Computed values

Within DFT-PBEsol, NiAl₂ (space group Fm3̄m) (remark: without LO-TO splitting) is found to have a highest optical phonon frequency at Γ of 318 cm-1.

Mg₂Sc₂Li (space group I4/mmm) was studied in PET-OMat-S (machine-learned potential) (remark: without LO-TO splitting), where its highest optical phonon frequency at Γ equals 383 cm-1.